Computed values

[r2SCAN+D3(BJ)-ATM] SrSeO₄ in Cmcm, (100)-oriented surface, 11.2 Å thick film: surface energy = 0.39 J/m2
[SevenNet-l3i5 (machine-learned potential)] Sc2NbZn in P4/mmm, (110) surface, 6.5 Å film: surface energy = 0.73 J/m2
[MACE-MPA-0 (machine-learned potential)] Ti₅Si in R32, (10-10)-oriented surface, 5.7 Å thick film: surface energy = 1.79 J/m2
[HSE] Fe2Al in P-3m1, (0001) surface, 10.2 Å film (remark: doubtful: it includes the strain energy of another functional's geometry): surface energy = 2.62 J/m2
[GGA-PBEsol] Ca₂Pd₆As₃ in P-62m, (10-10)-oriented surface, 18.9 Å thick film: surface energy = 0.95 J/m2
[LDA] LaS2 in Pnma, (100) surface, 12.1 Å film (remark: doubtful: it includes the strain energy of another functional's geometry): surface energy = 1.18 J/m2
[AM05] Ti₈C₂N in C2/m, (001)-oriented surface, 4.5 Å thick film (remark: doubtful: it includes the strain energy of another functional's geometry): surface energy = 2.12 J/m2
[HSE] Cs2S in Pnma, (110) surface, 13.5 Å film: surface energy = 0.17 J/m2